Cu3RhTi4 (P4mm, no. 99); r2SCAN; density of states within about 0.2 eV of the Fermi level 0.638 states/eV per atom
AuPdSn (P4/nmm, no. 129); r2SCAN; density of states within about 0.2 eV of the Fermi level 0.439 states/eV per atom; Drude plasma energy (mean over directions) 6.643 eV; Drude plasma energy (in the basal plane) 6.421 eV; Drude plasma energy (along c) 7.065 eV; resistivity times mean free path, ρλ (mean over directions) 10.50 10⁻¹⁶ Ω m²; resistivity times mean free path, ρλ (in the basal plane) 11.01 10⁻¹⁶ Ω m²
GeMo (P213, no. 198); vdW-DF-cx; density of states within about 0.2 eV of the Fermi level 0.753 states/eV per atom
AgAl (Cmcm), on the lattice of AgSn; r2SCAN+D3(BJ)-ATM; density of states within about 0.2 eV of the Fermi level 0.362 states/eV per atom; mean Fermi velocity 9.969 10⁵ m/s
Al2CuLaZn (I-4m2, no. 119), keeping the LaAuZnAl2 lattice; r2SCAN+D4; density of states within about 0.2 eV of the Fermi level 0.409 states/eV per atom
La2CuAl7 (P4mm); r2SCAN+rVV10 (remark: doubtful: the average over energy may be far from the value at the Fermi level itself, and can even change the other way); density of states within about 0.2 eV of the Fermi level 0.358 states/eV per atom
GaIn3 (Pm-3m, no. 221); r2SCAN; density of states within about 0.2 eV of the Fermi level 0.472 states/eV per atom; mean Fermi velocity 11.54 10⁵ m/s
GeNbTa (Fmmm, no. 69), keeping the TaNbSi lattice; PBEsol; density of states within about 0.2 eV of the Fermi level 0.669 states/eV per atom